crystal; symmetry; case; method; remark; work function [eV]
tetragonal Hf1 Mo1 Ni1 Ti1(110); P4mm, no. 99; film thickness 6.7 Å; optPBE-vdW; -; 4.4
tetragonal Ru2 W1 Zn1(110); P4/mmm, no. 123; film thickness 4.3 Å; r2SCAN; -; 4.8
tetragonal Nb1 O4 W1(110); I4₁md, no. 109; film thickness 4.9 Å; HISS; -; 5.1
tetragonal Ba1 Fe1 P1(101); P4/nmm, no. 129; film thickness 10.6 Å; r2SCAN; doubtful: the cell isn't fully relaxed; 3.2
tetragonal Au5 Co1(110); P4/mmm, no. 123; film thickness 8.1 Å; HSE06; -; 4.9
CaPtAl; P4/nmm; (100) surface, 4.2 Å film; MS0; -; 2.7
BaPd2Sb2; -; (100) film, about 7 Å thick, with Cu for the outermost Pd; vdW-DF3-opt1; -; 3.9
monoclinic Ag1 Cu1 O2(010); P2₁/c, no. 14; film thickness 9.8 Å; rev-vdW-DF2; -; 5.9
tetragonal Ag1 Cu3(100); P4/nmm, no. 129; film thickness 4.1 Å; SG4; -; 4.2
orthorhombic Ir1 Ti1(010); Cmcm, no. 63; film thickness 8.2 Å; HSE06; -; 4.5
Mo3 S4 Se4 Ta1; -; substitutional P impurity at the S site (site 2 of 4) in a sheet, 1 in every 12 substituted; r2SCAN; doubtful; 5.6
Au3Ag2Sn2; C2/m; (100) surface, 9.9 Å film; r2SCAN; -; 4.3
orthorhombic ordered Hf₀.₅Zr₁.₅N(010); Amm2, no. 38; film thickness 3.8 Å; r2SCAN; -; 3.5
orthorhombic Au1 Ca6 Pt5(001); Immm, no. 71; film thickness 14.7 Å; PBEsol; -; 3.0
Bi5 Ge1 Pt3; -; thin (101̄0)-oriented layer, approximately 11 Å thick, indexed in the ordered unit cell, with Sn on the outermost Bi sites; TASK; -; 4.1
Sr2P; Fd-3m; (001) surface, 12.5 Å film; optB88-vdW; -; 2.7
BaMg2Ag4Zn; R-3m; (11-20) surface, 6.9 Å film; PBEsol; -; 3.4
tetragonal As4 W5(110); I4/m, no. 87; film thickness 20.3 Å; r2SCAN+SOC; -; 4.1
hexagonal Al1 Ni1 Yb1(101̄0); P6̄2m, no. 189; film thickness 11.4 Å; HSEsol; -; 2.7
Pd1 Sn2 Sr1 Zn1; -; thin (100)-oriented layer, approximately 9 Å thick, indexed in the ordered unit cell, with Au on the outermost Pd sites; HSE12s+SOC; -; 4.1
Au1 In2 Ni1; -; thin (112̄0)-oriented layer, thickness ≈ 8 Å, Al substituted for the outermost In; HSE06; -; 4.4
tetragonal Ge3 Nb1 Ti4(100); I4/mcm, no. 140; film thickness 10.0 Å; HSE06; -; 4.2
Sr2Sb2Te; -; (101) film, about 12 Å thick (on the ordered crystal's own axes), with As for the outermost Sb; vdW-DF3-opt1; -; 2.8
cubic Au1 Sn1(110); Pm3̄m, no. 221; film thickness 9.9 Å; MS0; -; 4.4
tetragonal In1 Ru4 Sc5(110); P4/mmm, no. 123; film thickness 9.1 Å; r2SCAN+D3(BJ)-ATM; -; 4.0
L12 Pt3Ag; Pm-3m; (311) surface, 7.1 Å film; r2SCAN+SOC; -; 5.2
rhombohedral Cu1 Sr1(112̄0); R3̄m, no. 166; film thickness 4.3 Å; HSE06; -; 2.7
monoclinic C3 Sc2 W2(001); C2/m, no. 12; film thickness 10.3 Å; r2SCAN+SOC; -; 4.4
rhombohedral Ga1 N1 Ti2(112̄0); R3m, no. 160; film thickness 7.4 Å; LDA; -; 3.3
orthorhombic Ag2 Ir1 Zn8(010); Immm, no. 71; film thickness 10.1 Å; r2SCAN+SOC; -; 4.4
orthorhombic Cu1 Ni1 Y1(110); Pmma, no. 51; film thickness 9.4 Å; r2SCAN; -; 3.2
rhombohedral Ag4 Al2 Mg1(0001); R3̄m, no. 166; film thickness 13.9 Å; PBEsol; doubtful; 4.0